Calculated properties

Calculations on LuRbO2 (R-3m) (on the lattice of LuAuO2) with DFT-PBEsol yield a density of states within about 0.2 eV of the Fermi energy of 0.234 states/eV per atom and a ⟨vF⟩ of 1.508 10⁵ m/s.
With DFT (LDA), we obtain for Ti2Rh (I4/mmm) (+3% uniaxial strain along [001], other dimensions held) a calculated Eg of 0.00 eV. Measurements on unstrained Ti2Rh (phase not stated) find a band gap of 0 eV (a metal, no gap).
Calculations on TaRuCoGa (P-42m) with DFT-PBEsol yield a crystal density of 12.51 g cm⁻³, an avg. NN distance rNN of 2.590 Å, a lattice parameter a of 6.035 Å and a unit cell dimension c of 5.986 Å.
With DFT-r2SCAN, we obtain for VMgBr6 (R-3) an E_form of -1.27 eV per atom.
With rVV10, we obtain for C2H6Se6 (P2_1/c) a V/N of 18.4 A^3/atom.
Calculations on TiPdCuIn (F-43m) with DFT (LDA) yield a calculated Eg of 0.00 eV.
With PET-OMat-S (machine-learned potential), we obtain for Ti2WSiC4 (P3m1) a lowest q = 0 optical phonon frequency ν_opt (minus sign if imaginary) of 82.20 cm⁻¹.
Calculations on NpSe2 (P4/nmm) with DFT (LDA) yield a magnetization M of 1.27 μB per atom.
With DFT-r2SCAN, we obtain for face-centered cubic Ni a compression modulus of 215 GPa. Experiment gives it a bulk modulus of 176 GPa (fcc, commercial purity).
Calculations on FeSr2O3H (Immm) with DFT-r2SCAN yield a V/N of 12.9 A^3/atom.
Calculations on Cd3GeS3Te (Amm2) (-3% (001) biaxial strain) with DFT-r2SCAN yield a calculated minimum vertical band gap of 1.671 eV.
With PET-OMat-S (machine-learned potential), we obtain for Al2BP2As (I-4m2) a V/N of 18.3 A^3/atom.
Calculations on Zn6Sr (P4/mmm) with DFT-HSE06 (remark: doubtful: it includes the strain energy of another functional's geometry) yield an E_form of 0.01 eV per atom.
With DFT-r2SCAN, we obtain for WTa2HfO10 (P4) (pressurized to 10 GPa) (remark: doubtful: two programs disagree under PBEsol) an extinction coefficient at 193 nm of 1.060.
With DFT-HSE06, we obtain for BiY2S2 (I4/mmm) an E_form of -1.48 eV per atom.
With r2SCAN+D3(BJ), we obtain for C6H3Cl2NO2 (P2_1/m) (pressurized to 6 GPa) a lowest q = 0 optical phonon frequency ν_opt (minus sign if imaginary) of 42.67 cm⁻¹.